Within r²SCAN+rVV10, a surface O atom (bonded to Al, and to Mo of the adsorbate; 0.6 Å above the adsorbate-free surface's top heavy atom) beside the adsorbed product of the step O-H* + MoF6 → O-MoF5* + HF on (0001)-oriented α-Al2O3 with its surface hydroxylated to 15.3 bridging OH per nm² (θ = 0.73 nm⁻²) (remark: the product may have lower forms) is found to have a bond distance R(O–Al) of 2.01 Å and an interatomic distance of the O-Mo bond (substrate to adsorbate) of 1.76 Å.